Calculated properties

[rSCAN] orthorhombic W₅Sc (Cmmm): mean density of states in a window of roughly ±0.2 eV centred on E_F = 0.623 states/eV per atom
[DFT-PBEsol] hexagonal IrGe (P6₃/mmc): mean density of states in a window of roughly ±0.2 eV centred on E_F = 0.360 states/eV per atom, ⟨v_F⟩ = 8.284 10⁵ m/s, Hill shear modulus = 71.98 GPa, Hill-averaged Young's modulus = 193.7 GPa, C11 = 250.4 GPa, C12 = 183.6 GPa
[DFT-r2SCAN] rhombohedral PtIr₂Sc₄ (R3̄m): ΔH_f = -1.10 eV per atom
[r²SCAN+D3(BJ)-ATM] tetragonal La₃O₄I (P4/mmm): average electron effective mass = 1.86 m0
[rSCAN] rhombohedral Al₂La₂Se (R3̄m): mean density of states in a window of roughly ±0.2 eV centred on E_F = 0.413 states/eV per atom
[DFT-r2SCAN] TiIrGeSi (P4mm), on the lattice of RuIrGeSi: resistivity–mean free path product in the basal plane = 12.13 10⁻¹⁶ Ω m², ρ_0λ along c = 13.53 10⁻¹⁶ Ω m²
[DFT (LDA)] orthorhombic AlIn₄Sb₅ (Imm2): ΔH_f = -0.09 eV per atom
[DFT-PBEsol] orthorhombic TiTaN₂ (Pmma): incompressibility = 311 GPa
[DFT-r2SCAN] tetragonal Mg₂AuBaSi (I4mm), using the BaAuIn₂Si cell parameters: nearest-neighbor distance averaged over all atoms = 2.867 angstrom, mean distance d_avg of the 4 nearest atoms from the Mg site = 2.831 angstrom
[DFT-PBEsol] tetragonal Cs₂Mg₂SbBi (P4mm) (remark: doubtful): average ε_∞ = 8.758, directionally averaged lattice thermal conductivity κ_L at 300 K = 1.988 W m-1 K-1, κ_L perpendicular to c at 300 K = 2.645 W m-1 K-1, c-axis lattice thermal conductivity at 300 K = 0.673 W m-1 K-1, average κ_L at 300 K (isotopically pure) = 2.017 W m-1 K-1, direction-averaged n(0) = 2.959
[LDA (VWN)] orthorhombic Al₂GaP₃ (Cmc2₁): calculated E_gap = 1.63 eV
[DFT-HSE06] Ca3PBr3 (Pm-3m): calculated E_gap = 2.60 eV
[PET-OMAD-S (machine-learned potential)] triclinic Zn₂GeSiSb₃P (P1): Hill shear modulus = 29.85 GPa, Hill-averaged Young's modulus = 76.46 GPa, Poisson's ratio (Voigt–Reuss–Hill average) = 0.281, longitudinal wave velocity of the polycrystalline aggregate = 4.347 km/s, v_t (polycrystal) = 2.401 km/s, θ_D from elastic constants = 271.8 K
[AM05] trigonal Ga₂In₄Sb₃As₃ (P3m1): V/N = 29.7 Å3/atom
[DFT-HSE06] cubic AgLuFr₂Br₆ (Fm3̄m), -1.5% strain applied along the [110] axis: calculated minimum direct band gap = 4.628 eV
[AM05] rhombohedral nickel cyanamide (NiCN₂) (R3̄m): max. atomic spin moment m_s = 1.158 Bohr magnetons